| formula | symmetry | system | method | remark | result |
|---|---|---|---|---|---|
| bare (111)-oriented rhodium surface | - | ordered monolayer of the amine C6H7N (R-NH2 → RNH2*, R = phenyl), 4.6 molecules per nm², 2 per cell | BEEF-vdW on rev-vdW-DF2 geometries | not checked against measurements; not every molecule is bonded to the surface | SAM formation energy per molecule vs the unfunctionalized surface and gas-phase precursor (negative if exothermic) -0.66 eV |
| (2×1)-reconstructed Si$_{0.5}$Ge$_{0.5}$(100) with each dimer atom capped by a single Cl | - | Si atom (in H2ISi; bonded to 2 H and I, and to Cl of the surface) of reacted SiH2I2 (split into ClH2ISi (with Cl from the slab, with no bond to the surface) and I (on Ge)), coverage 0.82 per nm² | PBEsol ΔSCF on r2SCAN+rVV10 geometries | its lab check passed, but had no case like this; one random arrangement of the alloy; other products may be lower | Si 2p3/2 binding energy (referenced to the vacuum level of the adsorbate-free surface, calibrated to one measured line) 107.17 eV; Si 2p3/2 binding energy shift relative to the substrate peak 1.80 eV |
| diamond cubic Si | Fd$\bar{3}$m | Bi$_{\mathrm{Si}}$-Va$_{\mathrm{Si}}$ complex, charge 0, spin 1/2, about Cs symmetry, nucleus: Si with 3 Si at 2.34 to 2.36 Å, with the most spin, mean of 2 alike | PBEsol on HSE06 geometries | the ground state is unsure; may be spin-contaminated; the isotropic part lacks core polarization | ²⁹Si a$_{iso}$ -187 MHz; anisotropic part b of the silicon-29 hyperfine interaction (where A∥ = a + 2b) -28.2 MHz |
| α-GaN | - | Al$_{\mathrm{Ga}}$-N$_{\mathrm{i}}$ complex, charge +1, Cs symmetry, local vibrational mode: the highest of 6, mainly a stretch of N-N | HSE06 at r2SCAN's lattice | - | wave number within the harmonic approximation 1578 cm-1 |
| α-cristobalite SiO$_{2}$(101) slab terminated by 4.9 single Si–OH groups per nm² of surface | - | etch step (*O)3SiF + HCl(g) + H2O(g) → (*O)2SiClF + *OH + H2O(g) (HCl breaking the Si-O back bond, with H2O as the proton's relay), 1.63 nm² cell | transition-state theory on RPBE//r2SCAN+rVV10 | r2SCAN+rVV10 missed its lab check on barriers; a higher saddle may lie on the way; a proton is already shared or passed in the adsorbed state; this method's largest rise lies between other states | log10 of the rate constant in s⁻¹ for reaction from the adsorbed state at 25 °C -18.5; log10 of the rate constant in s⁻¹ for reaction from the adsorbed state at 250 °C -4.6 |
| substitutional Si on the Ti site at the Σ5 (310)/[001] STGB of rock-salt TiN | - | one solute atom per 0.57 nm² | RPBE | not checked against measurements | Δ(2γ_int) per solute atom in the Rice-Wang model, solute in the as-cleaved position (negative = embrittling) -0.06 eV |
| an O vacancy with added S near the interface of amorphous ZrO2 on amorphous Al2O3 | - | 0.1 Å into the amorphous Al2O3 from interface 1 | r²SCAN | one site in one model; includes a wider rearrangement of the stack; a lower structure may be missing; not checked against measurements | passivation energy E$_{pass}$ (orthorhombic S$_{8}$ reference, negative = exothermic) at midgap Fermi level of amorphous ZrO$_{2}$ 0.28 eV; energy of the passivation reaction with H$_{2}$S that releases H$_{2}$ (negative = exothermic), E$_{F}$ at midgap of amorphous ZrO$_{2}$ 0.57 eV |
| reaction NiCp2* + H* → Ni(Cp)* + CpH* on Ni(111) | - | - | harmonic transition-state theory on optB88-vdW//rev-vdW-DF2 | the same calculation in rev-vdW-DF2 missed its lab check on barriers; the path may rise further; only an estimate, as no saddle converged | lg(k$_{f}$/s⁻¹) at 200 °C, site-normalised, unit coverages 5.0; lg(k$_{f}$/s⁻¹) at 300 °C, site-normalised, unit coverages 6.2; lg(k$_{f}$/s⁻¹) at 400 °C, site-normalised, unit coverages 7.0; lg(k$_{rev}$/s⁻¹) at 300 °C, site-normalised, unit coverages -3.3 |
| a-In-Zn-O (cation ratio In:Zn = 1:3) | - | Zn atom (bonded to 3 O; to 4 O without the defect; 2.67 Å from the defect) at an O vacancy holding one H (charge +1; as H on metal; the missing O was bonded to 4 Zn; nearest metals Zn at 1.9 Å, Zn at 2.0 Å, Zn at 2.1 Å, Zn at 2.7 Å and Zn at 3.4 Å) | r²SCAN | not checked against measurements; a learned potential made the glass; without the cell's charged background, about 0.2 eV higher per unit of positive charge; with the core hole its sign may differ | initial-state zinc 1s core-electron binding energy minus its mean value in the film without defects 1.08 eV; change in the atom's initial-state Zn 1s binding energy on introducing the defect 1.21 eV |
| monoclinic HfO$_{2}$ | - | Si$_{\mathrm{Hf}}$-Si$_{\mathrm{Hf}}$ complex, net spin 0 μB at charge -2 and 1 μB at charge -3, in a metastable form at charge -2 | DD-r2SCAN | a lower electronic state was found; one charge is never the lowest (negative U); the pair isn't bound at some charges; the host also self-traps holes; such values missed their lab check | vertical emission energy for radiative hole capture at charge state -3 3.61 eV |
| gaseous TiCl3(dmp)⁻ | - | doublet, anion of: trichloro(3-dimethylaminopropyl)titanium | ωB97X-D3(BJ) | - | vibrational zero-point energy 4.688 eV |
| antipolar o-ZrO$_{2}$ (Pbca) with 6.25% In cation substitution compensated by 1.56% vacancies on the O sublattice | - | clamped to the polar phase's (111) plane at +2% biaxial strain, in its own lowest orientation, one quasi-random Zr30In2O63 cell | PBEsol | not checked against measurements | shortest pseudocubic lattice parameter 5.080 Å; intermediate-length cell edge in the pseudocubic setting 5.137 Å; max(a$_{pc}$, b$_{pc}$, c$_{pc}$) 5.286 Å |